[r2SCAN+rVV10 with HSE06 band edges] I-4 ZnAl2Se4(100) on I4mm BaSrTi2O6(110) [perovskite (100)]: valence band offset ΔEv (positive if lower in the substrate) = -0.69 eV, conduction band offset ΔEc (positive if lower in the substrate) = -0.77 eV
[r2SCAN] Si(001) with a TaSi2 overlayer: areal energy density of the interface = 1.56 J m⁻²